Calculated properties

Compound; Functional; Work of separation [J/m²]; Shortest distance across [Å]; Interface dipole [eV]
F-43m AlP(110) on Pbca ZnAs(010); r2SCAN+rVV10; 1.16; 2.30; 0.329